Computed values

Si_Hf-O_i in o-HfO2 in Pca21 (charge -1, spin 1/2, about C1 symmetry, nucleus: Hf with 8 O at 2.12 to 2.44 Å, 2.26 Å from the atom with the most spin) was studied in hybrid DFT (HSE06) (remark: this charge is never the stable one; the electron may be partly the host's own; the isotropic part lacks core polarization), where its ¹⁷⁷Hf A-tensor eigenvalue of smallest magnitude equals -16.7 MHz, its hafnium-177 hyperfine interaction tensor eigenvalue with the middle absolute value equals -17.2 MHz and its principal component of A(¹⁷⁷Hf) with the largest absolute value equals -19.7 MHz.